{"compound": "gaseous Ti(NMe2)(OH)2⁺", "system": "singlet, cation of: (dimethylamido)dihydroxotitanium", "method": "ωB97X-D3(BJ)", "Ti Hirshfeld charge [e]": 0.93, "q_Hirshfeld(NMe2) [e]": 0.23, "Hirshfeld partial charge of each hydroxide ligand [e]": -0.08}